Computed values

Formula  Space group  Case  Theory  Remark  Result
GePtZr  F-43m  (110) face, 6.5 Å thick  PBEsol  -  mean distance to the nearest neighbour 2.581 Å; distance between the film's outermost nuclei 4.387 Å; shortest distance between two atoms 2.525 Å
Si2CGe  Pmn21  (100) surface, 6.7 Å film  LDA  -  mean distance to the nearest neighbour 1.966 Å; distance between the film's outermost nuclei 6.155 Å; shortest distance between two atoms 1.795 Å
Pb2SeSnTe2  Imm2  (100) face, 6.7 Å thick  r²SCAN  -  mean distance to the nearest neighbour 3.008 Å; distance between the film's outermost nuclei 4.580 Å; shortest distance between two atoms 2.786 Å
CrPTi  P-62m  (10-10) face, 16.6 Å thick  PBE  doubtful  mean distance to the nearest neighbour 2.397 Å; distance between the film's outermost nuclei 15.26 Å; shortest distance between two atoms 2.275 Å
2H-tungsten telluride  -  2D slab, 1-layer slab  rev-vdW-DF2  -  mean distance to the nearest neighbour 2.734 Å; height between the outermost atoms 3.642 Å; lattice constant a 3.533 Å
GaSc  Pm-3m  (110) face, 14.2 Å thick  PBE  -  mean distance to the nearest neighbour 2.903 Å; distance between the film's outermost nuclei 12.04 Å; shortest distance between two atoms 2.900 Å
Br4TlY  Cmmm  (010) face, 5.2 Å thick  PBEsol  -  mean distance to the nearest neighbour 2.844 Å; distance between the film's outermost nuclei 3.718 Å; shortest distance between two atoms 2.761 Å
hafnium orthosilicate (HfSiO4)  Cmmm  (010) face, 9.8 Å thick  PBE  -  mean distance to the nearest neighbour 1.868 Å; distance between the film's outermost nuclei 8.952 Å; shortest distance between two atoms 1.739 Å
calcium diiodide (CaI2)  Pnnm  (001) face, 11.4 Å thick  r²SCAN  -  mean distance to the nearest neighbour 3.067 Å; distance between the film's outermost nuclei 9.507 Å; shortest distance between two atoms 3.013 Å
γ-CuTi-type AgZr  -  (110) face, 4.9 Å thick  r²SCAN  -  mean distance to the nearest neighbour 2.843 Å; distance between the film's outermost nuclei 2.682 Å; shortest distance between two atoms 2.843 Å
Ge2S5Sc2  P-3m1  2D slab, 2-layer  rev-vdW-DF2  -  mean distance to the nearest neighbour 2.596 Å; height between the outermost atoms 27.30 Å; mean spacing of the layers 15.16 Å
N3NbTi2  I4/mmm  (110) face, 8.6 Å thick  PBEsol  -  mean distance to the nearest neighbour 2.065 Å; distance between the film's outermost nuclei 6.872 Å; shortest distance between two atoms 1.991 Å
Fe3Mn2  C2/m  (001) face, 13.3 Å thick  PBEsol  -  mean distance to the nearest neighbour 2.387 Å; distance between the film's outermost nuclei 12.42 Å; shortest distance between two atoms 2.369 Å
Co  Fm-3m  (111) surface, 6.0 Å film  PBEsol  -  mean distance to the nearest neighbour 2.433 Å; distance between the film's outermost nuclei 3.952 Å; shortest distance between two atoms 2.433 Å
MoSeTe  P63mc  2D slab, 3-layer  PBE+D3(BJ)  -  mean distance to the nearest neighbour 2.598 Å; height between the outermost atoms 16.71 Å; mean spacing of the layers 6.605 Å
fcc La  Fm-3m  (001) surface, 15.4 Å film  r²SCAN  -  mean distance to the nearest neighbour 3.613 Å; distance between the film's outermost nuclei 12.66 Å; shortest distance between two atoms 3.599 Å
β-tin(IV) nitride  P63/m  (0001) face, 6.9 Å thick  PBE  -  mean distance to the nearest neighbour 2.011 Å; distance between the film's outermost nuclei 5.963 Å; shortest distance between two atoms 1.974 Å
α-quartz silicon dioxide  -  (0001) face, 10.9 Å thick  PBEsol  -  mean distance to the nearest neighbour 1.598 Å; distance between the film's outermost nuclei 9.998 Å; shortest distance between two atoms 1.520 Å
NaCl-type barium monotelluride  -  (110) face, 10.0 Å thick  PBE  -  mean distance to the nearest neighbour 3.400 Å; distance between the film's outermost nuclei 7.498 Å; shortest distance between two atoms 3.377 Å
baddeleyite (zirconium oxide)  -  (010) face, 5.2 Å thick  PBE  -  mean distance to the nearest neighbour 1.980 Å; distance between the film's outermost nuclei 4.154 Å; shortest distance between two atoms 1.935 Å
Co2NiSi6  Immm  (100) surface, 3.8 Å film  PBEsol  -  mean distance to the nearest neighbour 2.279 Å; distance between the film's outermost nuclei 2.100 Å; shortest distance between two atoms 2.268 Å
cobalt monoboride (CoB)  Pnma  (100) face, 12.7 Å thick  PBEsol  -  mean distance to the nearest neighbour 1.937 Å; distance between the film's outermost nuclei 11.68 Å; shortest distance between two atoms 1.807 Å
AlAs3GaIn  P3m1  (11-20) face, 4.2 Å thick  PBE  -  mean distance to the nearest neighbour 2.464 Å; distance between the film's outermost nuclei 2.876 Å; shortest distance between two atoms 2.422 Å
BiPb  Fm-3m  (001) face, 9.6 Å thick  PBEsol  -  mean distance to the nearest neighbour 3.154 Å; distance between the film's outermost nuclei 6.509 Å; shortest distance between two atoms 3.100 Å